LAK on r2SCAN geometries predicts that an O atom (bonded to 2 In, 1 Ga and 1 Zn; 2.70 Å from the defect) at interstitial H (charge -1; as a hydroxyl; nearest metals Ga at 2.4 Å, Zn at 2.5 Å, Zn at 2.5 Å, In at 2.6 Å and In at 3.1 Å) in low-density a-InGaZnO₄ (ρ = 5.24 g/cm³) (remark: such values missed their lab check; a learned potential made the glass; metals trap two of the electrons, and in HSE06 such forms are almost never as stable as charge +1; includes a lasting rearrangement of the glass) has an oxygen-17 quadrupolar coupling C_Q of -3.13 MHz. ωB97M-V//ωB97X-D3(BJ) predicts that the gas-phase dissociation NbMe4⁺ → NbMe3 + CH3⁺ (remark: not checked against measurements) has a dissociation energy at 0 K of 6.43 eV. a collision-limit estimate on ωB97M(2)//PBE0-D3(BJ) gives the gas-phase reaction SnCl2(thf) → SnCl2 + THF (thf: tetrahydrofuran) (remark: not checked against measurements) an upper limit of log10 k∞ (k∞ in s⁻¹) at 200 °C of 8.9, an upper limit of log10 k∞ (k∞ in s⁻¹) at 300 °C of 10.6 and an upper limit of log10 k∞ (k∞ in s⁻¹) at 400 °C of 11.7. ωB97X-D3(BJ) predicts that gaseous Hf(iPr)Cl3⁻ (doublet, anion of: trichloro(isopropyl)hafnium) has a zero-point energy of 2.579 eV. ωB97M-V/SMD//B3LYP-D4 predicts that NH₃-mediated Si–O bond scission in the SiO₂ model cluster Si(OH)₃-OSi(OH)₃ in water (microsolvated by 3 extra waters, 1 mol/L etchant, associative route) (remark: this method missed its lab check) has a gas-phase electronic component of the free-energy barrier at 25 °C of 17.6 kJ/mol, a continuum solvation contribution to ΔG‡ at 25 °C of -2.5 kJ/mol, a vibrational zero-point term in the activation Gibbs energy at T = 25 °C of 20.5 kJ/mol, a thermal enthalpy contribution to the Gibbs free energy of activation at 25 °C of -9.3 kJ/mol and an entropic contribution (−TΔS‡) to the Gibbs free energy of activation at 25 °C of 73.8 kJ/mol. r2SCAN + Boltzmann transport with a constant relaxation time predicts that the Li-La-Sn compound LiLaSn₂ in No. 63 (r2SCAN-relaxed structure, c < a < b) (remark: this method missed its lab check on Hall coefficients for a constant mean free path; so anisotropic that a polycrystal's value can lie far from the mean) has an ordinary Hall coefficient R0 at 295 K in a weak field parallel to a (negative for electron-like carriers) of -19.6 ×10⁻¹⁰ m³/C, an ordinary RH at 295 K (H ∥ b, low-field limit, negative if electron-like) of 3.65 ×10⁻¹⁰ m³/C, a low-field ordinary RH (295 K, H ∥ c) of -15.7 ×10⁻¹⁰ m³/C and an orientationally averaged weak-field ordinary Hall coefficient at 295 K of -10.5 ×10⁻¹⁰ m³/C. r2SCAN+rVV10 predicts that a gain peak (mostly the antisymmetric deformation of CH3 bonded to N) in the infrared difference spectrum (after less before, reacting groups only, field normal to the surface, 20 cm-1 line width) of the step O-H* + Hf(NEtMe)4 → O-Hf(NEtMe)3* + HNEtMe on Si(100)-(2×1), with one OH and one H on each dimer, and every OH on the same side of the row (1.2 nm² cell) (remark: not checked against measurements; this method's intensities are noisy on Si and Ge, and weak ones by twofold or more; the product may have lower forms) has an IR intensity increase ΔI per cell, as one line of the same peak height of 6.6 km/mol. PBEsol ΔSCF on r2SCAN+rVV10 geometries predicts that a Si atom (bonded to N and 3 C) of intact adsorbed SiMe3(NMe2) on surface-hydroxylated m-HfO₂(1̄11) (2.3 OH_t and 2.3 OH_br per nm²) (at a coverage of 0.76/nm²) (remark: not checked against measurements) has a Si 2p3/2 BE shift relative to gas-phase TMSDMA (Si bonded to N and 3 C) of 0.01 eV. PBEsol on r2SCAN geometries gives slip by 1/2[1-10] on (111) in Cu3Pd in Pm-3m (between atomic planes 2.12 Å apart) (remark: not checked against measurements) an unstable stacking fault energy γ_usf with in-plane relaxation also allowed of 275 mJ/m². TASK gives extra O atom at an interstitial site near the amorphous HfO₂/amorphous In₃GaZn₂O₈ interface (a-HfO₂ side, 2.8 Å from interface 1, nearest neighbors 3 Hf and 1 O (q = +2), 3 Hf (q = -2)) (remark: one site in one model; one charge is only metastable; the defect moves or rebonds away from this site; the same calculation in HSE06 missed its lab check) an ε(+2/0) − E_VBM, a-In₃GaZn₂O₈ of -1.33 eV. BEEF-vdW on rev-vdW-DF2 geometries predicts that an ordered monolayer of the alkyne C10H18 (R-C≡CH → RCC* + ½ H2, R = octyl) on pristine Cu(111) (packing density 3.64 molecules/nm², 1 per supercell) (remark: not checked against measurements) has a ΔE_rxn per molecule (vs uncoated surface + gas, negative if favourable) of -0.75 eV and a bare-substrate work function of 4.99 eV. DFT-PBEsol predicts that a 2-atom Ir cluster on bare RuAl(110) (unreacted with the surface) (remark: the same calculation in r2SCAN+rVV10 missed its lab check) has an energy of the heaped or upright form less the flat-lying form of 3.43 eV. RPBE + defect scattering theory predicts that off-center Zr on Co's site in CoSi2 in Fm-3m (remark: not checked against measurements; may not be converged with the cell's size) has a Δρ0/c in the dilute limit of 20.5 μΩ cm per at.%. transition-state theory with Eckart tunneling on PW6B95-D3(BJ)//ωB97X-D3(BJ) gives the exchange reaction SiCl₄(g) + Zn(C₂H₅)₂(g) → SiCl₃CH₂CH₃(g) + Zn(C₂H₅)Cl(g) (remark: not checked against measurements) a log10(k∞/cm³ molecule⁻¹ s⁻¹) at 100 °C of -26.8, a log10(k∞/cm³ molecule⁻¹ s⁻¹) at 200 °C of -24.4, a log10(k∞/cm³ molecule⁻¹ s⁻¹) at 300 °C of -22.7 and a log10(k∞/cm³ molecule⁻¹ s⁻¹) at 400 °C of -21.6. CCSD(T)//ωB97X-D3(BJ) gives the gas-phase dissociative ionization e⁻ + PBr → P + Br⁺ + 2 e⁻ (remark: not checked against measurements) a minimum energy thermochemically required for the reaction at 0 K of 14.27 eV. DFT (r2SCAN) predicts that a Zn atom (bonded to 4 O; 2.43 Å from the defect) at an O vacancy holding one H (charge -1; as H on metal; the missing O was bonded to 2 In and 2 Zn; nearest metals Zn at 1.8 Å, In at 2.0 Å, In at 2.3 Å, Zn at 2.4 Å and Zn at 3.3 Å) in amorphous In-Zn-O with In:Zn = 1:3 (remark: not checked against measurements; a learned potential made the glass; it may ionize in a larger cell; metals trap two of the electrons, and in HSE06 such forms are almost never as stable as charge +1; without the cell's charged background, about 0.2 eV higher per unit of positive charge; with the core hole its sign may differ) has a Zn 1s binding energy shift without final-state effects, relative to the Zn average in the defect-free film of 0.31 eV and a Zn 1s BE shift (initial state only, same atom, defective minus pristine) of 0.07 eV. ωB97M-V/SMD//B3LYP-D4 gives the second saddle point on the path by which water cleaves the Ga–P bond of the GaP model compound Ga(OH)₂(H₂O)-PH₂ in aqueous solution (no further explicit waters, etchant at 1 mol/L, hydrolysis; at this point: Ga-P breaks) a Wiberg index of the scissile Ga–P bond to the leaving group of 0.23, an IAO net charge q(Ga) of the central atom of 1.29 e and a leaving P atom charge (IAO) of 0.13 e. DFT (r2SCAN) predicts that Zr₂InN (zirconium indium nitride) in No. 194 (r2SCAN lattice parameters and atomic positions) has an areal ballistic conductance for transport normal to the (0001) plane of 0.413 ×10¹⁵ S/m², an areal ballistic conductance for transport normal to the (101̄0) plane of 0.388 ×10¹⁵ S/m², an areal ballistic conductance for transport normal to the (112̄0) plane of 0.386 ×10¹⁵ S/m² and an areal ballistic conductance for transport normal to the (101̄1) plane of 0.398 ×10¹⁵ S/m². harmonic transition-state theory on RPBE//rev-vdW-DF2 gives the reaction Ru(Cp)* + H* → Ru* + CpH* on Ru(0001) (remark: the saddle is only one stage's, and another may be higher; DFT didn't follow the whole path) a log10 of the forward rate constant in site⁻¹ s⁻¹ at 200 °C and unit coverages of -13.0, a log10 of the forward rate constant in site⁻¹ s⁻¹ at 300 °C and unit coverages of -8.7, a log10 of the forward rate constant in site⁻¹ s⁻¹ at 400 °C and unit coverages of -5.8 and a log10 of the reverse rate coefficient in s⁻¹ per surface site at 300 °C, for unit coverages of the reacting species of 3.4. RPBE//rev-vdW-DF2 predicts that Al(CH₃) adlayer on the Mo(321) surface (1.11 nm² surface supercell) (remark: not checked against measurements; a forced packing, past saturation) has an E_f per adsorbate at 13.5 nm⁻² (average, referenced to Al(s), CH₄(g) and H₂(g)) of 0.59 eV. DFT (r2SCAN) gives interstitial molecular N₂ in amorphous indium gallium oxide (In:Ga = 1:2) (charge 0, as an N2 molecule, with N bonded to In at 2.55 Å, and N bonded to Ga at 2.12 Å) (remark: a learned potential made the glass) a N–N bond distance of 1.093 angstrom, a highest defect-mode frequency in the harmonic, fixed-host approximation of 2385 1/cm and a mean q_Bader of that N of -0.07 e. r2SCAN+rVV10 gives ZrO₂:Ce (12.5 cat%) in the monoclinic P21/c phase (lattice-matched to the polar phase's (001) plane under +2% biaxial strain, own minimum-energy orientation, cation disorder from a single Zr₂₈Ce₄O₆₄ SQS) an effective coordination number (ECN) of Ce of 6.6, a mean bond length of cerium atoms of 2.258 angstrom, an effective coordination number (ECN) of Zr of 6.6, a mean bond length of zirconium atoms of 2.145 angstrom, an effective coordination number (ECN) of O of 3.4 and a mean bond length of oxygen atoms of 2.159 angstrom. PBE0-D3(BJ)//ωB97X-D3(BJ) gives the reactant complex of the gas-phase oxidative addition PtCl2(CO) + SiH2Cl2 → Pt(SiH2Cl)Cl3(CO) (singlet) (remark: not checked against measurements) a relative enthalpy at 298 K (vs. separated reactants) of -85.8 kJ/mol. r2SCAN + Boltzmann transport with a constant relaxation time gives the Ta-Ga compound TaGa₃ in No. 139 (r2SCAN lattice parameters and atomic positions) (remark: this method missed its lab check on Hall coefficients for a constant mean free path; the mean Hall coefficient's sign depends on the scattering that is assumed) an ordinary Hall coefficient R0 at 295 K in a weak field parallel to a (negative for electron-like carriers) of -23.3 ×10⁻¹⁰ m³/C, a low-field ordinary RH (295 K, H ∥ c) of 36.4 ×10⁻¹⁰ m³/C and an orientationally averaged weak-field ordinary Hall coefficient at 295 K of -3.40 ×10⁻¹⁰ m³/C.